Formula, Symmetry, Functional, C11 [GPa], C12 [GPa], C13 [GPa], C33 [GPa], C44 [GPa], C66 [GPa]
NbV4Mn5, P4/mmm, r2SCAN, 220, 48.5, 51.1, 197, 83.7, 67.9